First-principles data

Compound & Space group & Theory & Result \\
\hline
NiRu$_2$Ir$_3$ & C2/m, no. 12 & r²SCAN & unscreened plasma energy of free electrons 6.11 eV; least unscreened plasma energy over polarisations 5.73 eV; plasmonic quality −ε1/ε2 at 633 nm 0.72; sunlight absorbed by an opaque piece 21 %; daylight through a 10 nm film 9 %; width of hyperbolic range 0.00 eV \\
ScMn$_2$SiC & Cmcm, no. 63 & r²SCAN & unscreened plasma energy of free electrons 2.93 eV; least unscreened plasma energy over polarisations 2.42 eV; lowest plasmon 18.85 eV; sunlight absorbed by an opaque piece 49 %; daylight through a 10 nm film 25 %; width of hyperbolic range 0.00 eV \\
Ba$_3$InAlGe$_2$ & Imm2, no. 44 & r²SCAN & unscreened plasma energy of free electrons 2.04 eV; least unscreened plasma energy over polarisations 0.61 eV; lowest plasmon 10.21 eV; sunlight absorbed by an opaque piece 59 %; daylight through a 10 nm film 30 %; width of hyperbolic range 0.22 eV \\
Pd$_5$GaAl$_2$ & Pbam, no. 55 & r²SCAN & unscreened plasma energy of free electrons 3.82 eV; least unscreened plasma energy over polarisations 3.63 eV; lowest plasmon 17.05 eV; plasmonic quality −ε1/ε2 at 633 nm 0.41; sunlight absorbed by an opaque piece 37 %; daylight through a 10 nm film 27 % \\
La$_4$Ag$_2$N & I4/mmm, no. 139 & r²SCAN & unscreened plasma energy of free electrons 2.97 eV; least unscreened plasma energy over polarisations 1.98 eV; lowest plasmon 10.69 eV; plasmonic quality −ε1/ε2 at 633 nm 0.29; sunlight absorbed by an opaque piece 46 %; daylight through a 10 nm film 36 % \\
Zr$_4$Se$_5$S & C2/m, no. 12 & r²SCAN & unscreened plasma energy of free electrons 2.65 eV; least unscreened plasma energy over polarisations 0.94 eV; lowest plasmon 1.00 eV; width of clear window above plasmon 0.00 eV; sunlight absorbed by an opaque piece 54 %; daylight through a 10 nm film 31 % \\
SrPdGe2Si & I4mm & r²SCAN & unscreened plasma energy of free electrons 5.45 eV; least unscreened plasma energy over polarisations 4.41 eV; lowest plasmon 14.21 eV; plasmonic quality −ε1/ε2 at 633 nm 0.18; sunlight absorbed by an opaque piece 40 %; daylight through a 10 nm film 36 % \\
MgNi4Sn6 & I-42m & r²SCAN & unscreened plasma energy of free electrons 3.97 eV; least unscreened plasma energy over polarisations 3.34 eV; lowest plasmon 14.30 eV; sunlight absorbed by an opaque piece 38 %; daylight through a 10 nm film 23 %; width of hyperbolic range 0.00 eV \\
InHf$_4$N$_2$S & P$\bar{6}$m2, no. 187 & r²SCAN & unscreened plasma energy of free electrons 4.14 eV; least unscreened plasma energy over polarisations 2.65 eV; lowest plasmon 17.11 eV; sunlight absorbed by an opaque piece 41 %; daylight through a 10 nm film 25 %; width of hyperbolic range 0.00 eV \\
CaPd$_4$P$_2$ & P4$_2$/mnm, no. 136 & r²SCAN & unscreened plasma energy of free electrons 3.85 eV; least unscreened plasma energy over polarisations 3.64 eV; lowest plasmon 15.94 eV; plasmonic quality −ε1/ε2 at 633 nm 0.46; sunlight absorbed by an opaque piece 38 %; daylight through a 10 nm film 35 % \\
TiCrMn & Imma, no. 74 & r²SCAN & unscreened plasma energy of free electrons 3.72 eV; least unscreened plasma energy over polarisations 3.40 eV; lowest plasmon 10.65 eV; sunlight absorbed by an opaque piece 38 %; daylight through a 10 nm film 13 %; width of hyperbolic range 0.00 eV \\
MgZr$_2$Co$_2$ & P4/mbm, no. 127 & r²SCAN & unscreened plasma energy of free electrons 2.43 eV; least unscreened plasma energy over polarisations 2.31 eV; lowest plasmon 14.57 eV; sunlight absorbed by an opaque piece 43 %; daylight through a 10 nm film 21 %; width of hyperbolic range 0.00 eV \\
Sc$_6$PtP$_2$S$_3$ & C2/m, no. 12 & r²SCAN & unscreened plasma energy of free electrons 2.84 eV; least unscreened plasma energy over polarisations 2.07 eV; lowest plasmon 17.63 eV; sunlight absorbed by an opaque piece 55 %; daylight through a 10 nm film 54 %; width of hyperbolic range 0.00 eV \\
Hf$_2$SbTe$_2$ & R$\bar{3}$m, no. 166 & r²SCAN+rVV10 & unscreened plasma energy of free electrons 3.36 eV; least unscreened plasma energy over polarisations 1.49 eV; lowest plasmon 6.36 eV; sunlight absorbed by an opaque piece 59 %; daylight through a 10 nm film 42 %; width of hyperbolic range 0.29 eV \\
CaCu$_2$ & C2/m, no. 12 & r²SCAN & unscreened plasma energy of free electrons 5.20 eV; least unscreened plasma energy over polarisations 3.89 eV; lowest plasmon 8.87 eV; plasmonic quality −ε1/ε2 at 633 nm 0.99; sunlight absorbed by an opaque piece 33 %; daylight through a 10 nm film 46 % \\
MnFe$_2$Zn & P4/mmm, no. 123 & r²SCAN & unscreened plasma energy of free electrons 5.98 eV; least unscreened plasma energy over polarisations 5.67 eV; lowest plasmon 13.49 eV; plasmonic quality −ε1/ε2 at 633 nm 0.27; sunlight absorbed by an opaque piece 37 %; daylight through a 10 nm film 27 % \\
HfZr$_4$N$_5$ & I4/m, no. 87 & r²SCAN & unscreened plasma energy of free electrons 7.96 eV; least unscreened plasma energy over polarisations 7.63 eV; lowest plasmon 3.29 eV; width of clear window above plasmon 0.21 eV; plasmonic quality −ε1/ε2 at 633 nm 9.5; sunlight absorbed by an opaque piece 10 % \\
SrRhAl$_2$ & Cmcm, no. 63 & r²SCAN & unscreened plasma energy of free electrons 4.43 eV; least unscreened plasma energy over polarisations 2.48 eV; lowest plasmon 13.36 eV; plasmonic quality −ε1/ε2 at 633 nm 0.73; sunlight absorbed by an opaque piece 40 %; daylight through a 10 nm film 49 % \\
Sr$_2$Ag$_4$In$_3$Ga & P$\bar{4}$m2, no. 115 & r²SCAN & unscreened plasma energy of free electrons 5.53 eV; least unscreened plasma energy over polarisations 4.29 eV; lowest plasmon 9.78 eV; plasmonic quality −ε1/ε2 at 633 nm 1.7; sunlight absorbed by an opaque piece 25 %; daylight through a 10 nm film 43 % \\
LaCoRuSi$_2$ & I$\bar{4}$m2, no. 119 & r²SCAN & unscreened plasma energy of free electrons 3.88 eV; least unscreened plasma energy over polarisations 3.07 eV; lowest plasmon 15.61 eV; sunlight absorbed by an opaque piece 49 %; daylight through a 10 nm film 31 %; width of hyperbolic range 0.00 eV \\
Y3Zn7Ga4 & C2/m & r²SCAN & unscreened plasma energy of free electrons 3.55 eV; least unscreened plasma energy over polarisations 2.88 eV; lowest plasmon 13.81 eV; plasmonic quality −ε1/ε2 at 633 nm 0.14; sunlight absorbed by an opaque piece 39 %; daylight through a 10 nm film 19 % \\
La$_4$Pd$_{12}$P & I4mm, no. 107 & r²SCAN & unscreened plasma energy of free electrons 2.97 eV; lowest plasmon 10.39 eV; sunlight absorbed by an opaque piece 51 %; daylight through a 10 nm film 27 %; width of hyperbolic range 0.00 eV; mean interband ε2 from 800 to 2500 nm 22 \\
La$_4$Mg$_3$Sn & R$\bar{3}$m, no. 166 & r²SCAN & unscreened plasma energy of free electrons 2.25 eV; least unscreened plasma energy over polarisations 2.00 eV; lowest plasmon 11.02 eV; plasmonic quality −ε1/ε2 at 633 nm 0.16; sunlight absorbed by an opaque piece 42 %; daylight through a 10 nm film 24 % \\
RhInGa & P$\bar{6}$2m, no. 189 & r²SCAN & unscreened plasma energy of free electrons 4.42 eV; least unscreened plasma energy over polarisations 3.91 eV; lowest plasmon 14.66 eV; plasmonic quality −ε1/ε2 at 633 nm 0.47; sunlight absorbed by an opaque piece 37 %; daylight through a 10 nm film 28 % \\